Computed values

* SnZnCu2SeTe3 in Cm, +1% biaxial strain in the (001) plane: GGA-PBEsol DOS within ~0.2 eV of EF 0.093 states/eV per atom, total energy per atom referenced to zero strain 1.043 meV atom⁻¹, ⟨σ∥⟩ (tension positive) 0.610 GPa
* TaAlB in Cmcm, on the lattice of MoAlB: DFT-LDA DOS within ~0.2 eV of EF 0.345 states/eV per atom